{"formula": "W (tungsten)", "sg": "Im-3m", "case": "interstitial chlorine (Cl(i)), ground-state configuration, Cl adjacent to 4 W", "xc": "r²SCAN", "smallest ħω of the three localized Cl modes in a rigid host lattice [meV]": 42, "intermediate ħω of the three localized Cl modes in a rigid host lattice [meV]": 66, "ħω_max of the three Cl modes (fixed host) [meV]": 66}
{"formula": "Mo3Al", "sg": "Pm-3n", "case": "interstitial chlorine (Cl(i)), Cl at its preferred site, with 3 Mo and 2 Al in its coordination shell", "xc": "r²SCAN", "smallest ħω of the three localized Cl modes in a rigid host lattice [meV]": 24, "intermediate ħω of the three localized Cl modes in a rigid host lattice [meV]": 55, "ħω_max of the three Cl modes (fixed host) [meV]": 55}